First-principles data

WC-type tantalum(IV) carbide, +1.12% shear, axes [11$\bar{2}$0] and [1$\bar{1}$00] by rSCAN → density of states within about 0.2 eV of the Fermi level 0.799 states/eV per atom, mean Fermi velocity 3.754 10⁵ m/s